According to r2SCAN, PdPtZn4 (C2/m) has a principal EFG component V_zz at the Pt site of 11.1 ×10²¹ V/m² and a Pt-site field-gradient asymmetry parameter of 0.52. According to r2SCAN+rVV10, SrHgSnS4 (Ama2) has a principal EFG component V_zz at the Hg site of -29.0 ×10²¹ V/m² and a Hg-site field-gradient asymmetry parameter of 0.71. At the r2SCAN level, rhombohedral IrCu3 (R-3m) shows a principal EFG component V_zz at the Ir site of 12.2 ×10²¹ V/m², an Ir-site field-gradient asymmetry parameter of 0.00, an abs(C_Q) for Ir of 242 MHz and a max. NQR freq. (Ir) of 121 MHz. At the r2SCAN level, Sc2AuGe2 (P4/mbm) shows a principal EFG component V_zz at the Au site of -3.57 ×10²¹ V/m² and an Au-site field-gradient asymmetry parameter of 0.00.